Computed values

Q: What does PBEsol on HSE06 geometries give for Mg_Si–C_O in quartz (SiO₂) in P3₂21, trigonal (charge 0, spin 1, about C1 symmetry, nucleus: O with 2 Si at 1.62 Å, 2.97 Å from the atom with the most spin) (remark: the ground state is unsure)?
A: The isotropic hyperfine interaction with the oxygen-17 nucleus is -9.19 MHz, the ¹⁷O axial hyperfine parameter b with A∥ = a + 2b is -1.09 MHz, the ¹⁷O quadrupolar coupling constant CQ is -5.66 MHz and the local spin population from Voronoi analysis is 0.018 electrons.